{"compound": "2H-MoSe2", "space_group": "P63/mmc", "system": "Sr on Mo's site", "method": "r2SCAN+rVV10", "Bader charge on Sr for defect charge state q = 0 [e]": 1.28, "Bader charge on Sr for defect charge state q = -2 [e]": 1.25}